Compound	Method	Result
In0.1875Ga0.8125N/In0.25Al0.6875Ga0.0625N on GaN(0001)	HSE06 + spin-orbit coupling	theoretical energy gap of In₀.₂₅Al₀.₆₈₇₅Ga₀.₀₆₂₅N 3.50 eV
In₀.₃₁₂₅Al₀.₆₈₇₅N/In₀.₃₁₂₅Al₀.₄₃₇₅Ga₀.₂₅N heterojunction, strained to ZnO (0001)	HSE06 + spin-orbit coupling	theoretical energy gap of In₀.₃₁₂₅Al₀.₄₃₇₅Ga₀.₂₅N 2.77 eV